Simulation summary

HSE06 on r2SCAN geometries gives a metal with a share of the trapped electrons at an O vacancy holding one H (charge -1; with two electrons trapped on metals) in amorphous indium zinc oxide with an atomic In:Zn ratio of 2:1 (remark: such values missed their lab check, which had only other elements; a learned potential made the glass; most sites may ionize in a larger cell; some sites aren't minima in HSE06; some sites include a lasting rearrangement of the glass; most sites are probably less stable than at charge +1) an average absolute ¹¹⁵In quadrupole coupling constant C_Q over 32 sites occupied by In of 254 MHz, a ¹¹⁵In quadrupole coupling e²qQ/h (C_Q), smallest magnitude among 32 sites occupied by In of 118 MHz, a max. absolute ¹¹⁵In QCC (C_Q, 32 In sites) of 522 MHz, a 1σ dispersion in the magnitude of C_Q (e²qQ/h) for ¹¹⁵In over 32 indium sites of 94 MHz, a mean magnitude of the ¹¹⁵In quadrupolar coupling constant C_Q over the 5 sites coordinated by 3 O of 332 MHz and a ⟨abs(C_Q)⟩ of ¹¹⁵In over 8 sites bonded to 3 O and 1 H of 245 MHz.
r2SCAN ΔSCF on r2SCAN+rVV10 geometries predicts that a Cl atom (in Cl4W; bonded to W) of the adsorbed product of the step WCl5 → WCl4* + Cl* on clean Ir(111) (coverage 0.98 per nm²) (remark: not checked against measurements; the product may have lower forms) has a ΔBE(Cl 2p3/2) vs. Cl bonded to H in HCl(g) (adsorbate-free surface work function Φ added) of -3.74 eV, a Cl 2p3/2 BE shift, initial-state part (adsorbate-free surface WF added, reference: Cl bonded to H in gas-phase HCl) of 0.23 eV and an electronic relaxation part of the work-function-corrected chlorine 2p3/2 XPS shift vs. Cl attached to H in HCl vapour (Φ of the adsorbate-free surface added) of -3.97 eV.
r2SCAN on r2SCAN+rVV10 geometries gives a C atom (bonded to H and 2 C, and to 2 Ta of the surface) of intact adsorbed acetylacetone (enol) on bare Ta(110) (coverage 0.81 per nm²) a C Bader charge (ground state) of -0.45 e, a q_Bader(C) with the core hole (hole charge included) of -1.29 e and a ΔN_Bader of the adsorbate (core-hole state minus ground state, overestimates charge transfer) of 0.79.
r²SCAN gives an O atom (bonded to 1 In, 1 Ga and 1 Zn; 2.93 Å from the defect) at an O vacancy holding one H (charge +1; as H on metal; the missing O was bonded to 2 In, 1 Ga and 1 Zn; nearest metals In at 2.0 Å, Zn at 2.1 Å, In at 2.4 Å, Ga at 3.0 Å and Ga at 3.3 Å) in amorphous InGaZnO_x (In/Ga/Zn molar ratio 1/3/2) (remark: such values missed their lab check; a learned potential made the glass) a ¹⁷O QCC (C_Q) of 2.96 MHz and a quadrupole asymmetry parameter η of 0.45.